Compound & Case & Theory & Remark & Result \\
\hline
subsurface Cl_i in IrSi(011) (Si termination) & lattice setting b < a < c, 1.3 × 10¹⁴ Cl atoms/cm², most stable site at depth 2.15–4.3 Å & rev-vdW-DF2 & a whole plane shifted sideways, so it may depend on the slab's size; metastable, as a structure with a displaced host atom lies lower & Cl local vibrational mode (LVM) frequency, lowest of three, host frozen 257 1/cm; Cl local vibrational mode (LVM) frequency, middle of three, host frozen 278 1/cm; highest of three vibrational eigenfrequencies with only the Cl atom free to move 375 1/cm \\
excess chlorine atom in a-Ir45Ta55 & in one cell, at the highest saddle of the easiest endless path, with nearby atoms Ta 2.33, Ta 2.36, Ta 2.38, Ta 2.46, Ir 2.51 Å away & r2SCAN meta-GGA & a learned potential made the glass; no mode is imaginary here, as the unstable one also moves the host & ν_min of the three Cl modes (host fixed) 82 1/cm; vibrational wavenumber of Cl in the frozen host (intermediate of three modes) 357 1/cm; vibration frequency of the stiffest of the three chlorine modes in a static host 404 1/cm \\